{"formula": "tetragonal silver indium selenide", "case": "Ga_{In} center, 1/10 substitution", "xc": "optB86b-vdW", "remark": "doubtful: it includes the strain energy of another functional's geometry", "substitution energy E_sub [eV]": -0.15}
{"formula": "Zr2AgSe4", "sg": "I41/amd, No. 141", "case": "Li_{Ag} center, 1/4 substitution", "xc": "PET-OMat-S (machine-learned potential)", "substitution energy E_sub [eV]": -1.88}
{"formula": "3C-aluminum nitride", "case": "Te_{Al} center, 1/27 substitution", "xc": "r²SCAN", "substitution energy E_sub [eV]": 9.90}
{"formula": "Hf2SnS4Se2", "sg": "P-3m1, No. 164", "case": "P_{Se} center, 1/8 substitution", "xc": "MACE-MPA-0 (machine-learned potential)", "remark": "doubtful: it includes the strain energy of another functional's geometry", "substitution energy E_sub [eV]": 1.51}
{"formula": "FeNiGa2", "sg": "P4/mmm, No. 123", "case": "Ru_{Fe} center, 1/8 substitution", "xc": "GGA-PBEsol", "remark": "doubtful: the cells may be in different spin or electronic states, so their differences needn't come from the stated change", "substitution energy E_sub [eV]": -0.53}
{"formula": "MgIn8", "sg": "I4/mmm, No. 139", "case": "Sn_{Mg} center, 1/4 substitution", "xc": "GGA-PBEsol", "remark": "doubtful", "substitution energy E_sub [eV]": 0.08}
{"formula": "TaNbRu5Co", "sg": "P4/mmm, No. 123", "case": "Ni_{Co} center, 1/4 substitution", "xc": "r²SCAN", "substitution energy E_sub [eV]": -0.52}
{"formula": "MgBi4O8", "sg": "P-1, No. 2", "case": "F_{O} center (next to 3 Bi), 1/16 substitution", "xc": "DFT-LDA", "remark": "doubtful: it includes the strain energy of another functional's geometry", "substitution energy E_sub [eV]": -1.61}
{"formula": "Sr2Pt4Ga3Sn", "sg": "P-4m2, No. 115", "case": "Pb_{Sn} center, 1/4 substitution", "xc": "GGA-PBEsol", "substitution energy E_sub [eV]": 0.93}
{"formula": "post-perovskite magnesium metagermanate", "case": "Ag_{Mg} center, 1/6 substitution", "xc": "HSE", "remark": "doubtful: it includes the strain energy of another functional's geometry", "substitution energy E_sub [eV]": 6.98}
{"formula": "YVO4", "sg": "I41/amd", "case": "Ir substituting for Y, 1 in 6", "xc": "r²SCAN", "substitution energy E_sub [eV]": 11.51}
{"formula": "La3Co2Sn7", "sg": "P2/m, No. 10", "case": "Zn_{Co} center, 1/4 substitution", "xc": "HSE", "substitution energy E_sub [eV]": -0.24}